SiO₂ (Cc)
functional: DFT-PBEsol
smallest separation between any silicon atom and another atom: 1.612 angstrom

SiGe (Cm)
functional: DFT-PBEsol
smallest separation between any silicon atom and another atom: 2.371 angstrom